Computed values

With PET-OMAD-S (machine-learned potential), we obtain for tetragonal YScN2 in I41/amd, No. 141 an average volume per atom of 12.8 Å³ per atom.
Calculations on wurtzite aluminum nitride with GW (G₀W₀@PBE) yield a calculated bandgap of 5.85 eV. When it is measured, the band gap is 6.02 eV.
With MACE-MPA-0 (machine-learned potential), we obtain for Ag6InSn in P4/mmm a polycrystalline shear modulus in the Voigt-Reuss-Hill approximation of 17.00 GPa, a polycrystalline Young's modulus (Hill) of 47.03 GPa, a C11 of 94.44 GPa, a C12 of 46.85 GPa, a C13 of 60.13 GPa and a C33 of 80.51 GPa.
With PBE+D3(BJ), we obtain for monoclinic BiSbSeTe2 in P21/m, No. 11 a ΔEf of -0.25 eV/atom.
With HSE06@PBE, we obtain for orthorhombic GeF2 (germanium difluoride) in Pnma, No. 62 a calculated minimum direct energy gap of 5.586 eV.
Calculations on cubic ReCa2LiO6 in Fm-3m, No. 225 with PBEsol yield a polycrystalline shear modulus in the Voigt-Reuss-Hill approximation of 59.57 GPa, a polycrystalline Young's modulus (Hill) of 151.7 GPa, a C11 of 181.5 GPa, a C12 of 76.40 GPa and a C44 of 64.77 GPa.
Calculations on cubic Ni2Cr3NbC in Fd-3m, No. 227 with PBE yield a max. atomic spin moment ms of 0.000 μB.
Calculations on monoclinic Al4Ni3 in C2/m, No. 12 (ε_[010] = +1%, uniaxial) with PBEsol yield a maximum first-shell bond length around aluminum of 2.501 angstrom.
Calculations on rutile SnO2 in P42/mnm with r2SCAN yield a harmonic mean of the directional hole effective masses of 1.426 mₑ.
Calculations on ZrWN2 in P-6m2 with PBE yield a mass density of 11.17 g cm⁻³, a mean NN distance of 2.213 angstrom, a length of lattice vector a of 2.956 angstrom, a lattice constant c of 5.954 angstrom and an avg. NN distance at the Zr site (6 neighbors) of 2.377 angstrom.
Calculations on Mg2CdZn2Te5 in Imm2 (+1.5% biaxial strain in the (010) plane, other dimensions held) with PET-MAD-S 1.6+D3(BJ) (machine-learned potential) yield a strain energy per atom of 4.137 meV atom⁻¹ and an avg. in-plane stress (+ = tension) of 1.378 GPa.
Calculations on an ultrathin sheet of As2S3 (arsenic(III) sulfide) (uniaxially strained in-plane by +2%, normal to a shortest lattice vector) with PBEsol yield an ionization potential (IP) of 5.65 eV.
Calculations on AgCu5Sn2 in Pm with PBEsol yield an average volume per atom of 14.6 Å³ per atom.
With SevenNet-0 (machine-learned potential), we obtain for orthorhombic NiCoScY in Pmc21, No. 26 (remark: doubtful: it relaxed to a cell whose proportions differ from the given one's by over 8%; without LO-TO splitting) a highest phonon wavenumber at q = 0 (without LO–TO splitting) of 222 cm⁻¹.
Calculations on orthorhombic In4SbBi3 in Pmma, No. 51 (applied [100]–[001] shear of +2.25%) with WC yield a τ of 0.304 GPa.
Calculations on hexagonal NbPBr in P-6m2, No. 187 with LDA (remark: doubtful) yield a density of states N(E) averaged over approximately EF ± 0.2 eV of 0.390 states/eV per atom.